BeAs2 (C2/c, monoclinic) / HSE06 / d_min(Be–first shell) 2.202 Å / first-shell Be bond distance (max.) 2.267 Å